DFT results

r²SCAN+rVV10 run on organosilicate glass (SiCOH) with one methyl group to three Si (modelled as Si30C10O55H30), one NH3 molecule, at one cell's bottleneck, centred 1.92 Å from the nearest atom of the undisturbed glass, closest contact N to H 2.20 Å, at the transition state (remark: the glass is a bond-switching model) finished: Bader charge of the molecule = 0.02 e, longest bond length in the molecule = 1.019 Å, largest displacement of an atom of the glass = 0.60 Å, strain energy of the glass = 0.07 eV